Computed values

copper scandium chloride (CuScCl4) (I-4) by r2SCAN+D3(BJ)+SOC → formation energy -1.75 eV atom⁻¹